Computed values

## Ca3Se4Sn (Pm-3m)
PBE0-1/3 results
theoretical band-gap energy: 1.68 eV